DFT results

At the DFT-PBE level, rhombohedral rhenium silver chloride ReAg2Cl6 [R-3] shows a largest spin moment on one atom of 2.572 μB. According to DFT-HSE06, ZnVF5 [C2/c] has a largest spin moment on one atom of 1.519 μB.